1. CuC2O4·2H2O (C2/m): r2SCAN+rVV10 energy of formation -1.06 eV/atom
2. Ca2MnO3 (C2/c): r2SCAN+U energy of formation -2.83 eV/atom
3. Fe3Al2Ge3 (P-1): DFT-r2SCAN energy of formation -0.03 eV/atom
4. Ca2TaVO6 (P21/c): DFT-PBE energy of formation -2.87 eV/atom